Formula & Space group & Case & Functional & Result \\
\hline
P2S3 & Pnma & - & r2SCAN+D3(BJ) & reciprocal of the direction-averaged inverse hole effective mass 0.622 mₑ \\
Ta4GeSn3 & Cm & - & PBEsol & formation energy 0.15 eV/atom \\
IrSi & Pnma, no. 62 & fixed NiSi cell & r2SCAN & mean nearest-neighbour distance 2.290 Å; average of the 10 shortest interatomic distances from the Ir site 2.475 Å \\
WNi4Cu & F-43m, no. 216 & - & r2SCAN & DOS near EF (about ±0.2 eV) 0.910 states/eV per atom; intraband plasma frequency ωp (isotropic average) 3.208 eV; direction-averaged resistivity scaling figure of merit (ρ0λ) 10.90 10⁻¹⁶ Ω m² \\